GGA-PBEsol run on Al3BAs3P in Cm finished: heat of formation = -0.26 eV/atom
HSE run on manganese(II) fluorosulfate in P-3, No. 147, point defect Mn_S×, 33-atom cell, μ_i = μ_i(pure element) (remark: doubtful: it includes the strain energy of another functional's geometry) finished: E_form = 3.43 eV
GGA-PBEsol run on AuSn in Pnma, (001) surface, 8.3 Å film finished: workfunction = 4.49 eV
HISS run on Rb2LiVS4(010) surface in Fddd, No. 70, 16.3-Å-thick slab finished: calculated band gap = 2.54 eV
r²SCAN+rVV10 run on Pd20Te7 in R-3, No. 148, point defect I_Te (12-fold site), 1-in-14 replacement finished: energy of substitution = 1.15 eV
HSE run on Pt2Au3(10-11) surface in R-3m, No. 166, 7.3-Å-thick slab finished: calculated band gap = 0.00 eV
MACE-MPA-0 (machine-learned potential) run on Ca2AgZn4Ge3 in P-4m2, No. 115, point defect v_Ge× (4-fold site), 30-atom cell, μ_i = μ_i(pure element) finished: E_form = 1.13 eV
r²SCAN run on AuCu6Sn5 in Pm, No. 6, point defect v_Cu× (next to 2 Cu and 6 Sn), simulation box of 24 atoms finished: average outward relaxation of the first-neighbor shell around the defect = -0.035 Å, largest displacement of a host atom = 0.194 Å